First-principles data

| Formula | Space group | System | Theory | Result |
|---|---|---|---|---|
| MoB | C2/c | platinum at the molybdenum position, sublattice concentration 1/14 | DFT-PBEsol | DOS near E<sub>F</sub> (about ±0.4 eV) 0.438 states/eV per atom |
| ordered WS<sub>1.4</sub>Se<sub>0.6</sub> | - | antimony at the sulfur position (site 3 of 7) in a sheet, sublattice concentration 1/14 | DFT-PBEsol | a-axis lattice constant 3.192 Å; b-axis lattice constant 27.54 Å; thickness d from the bottommost to the topmost atom 3.816 Å; mean distance between the dopant and its 3 nearest neighbours 2.778 Å; relative variation of the area per atom 0.359 % |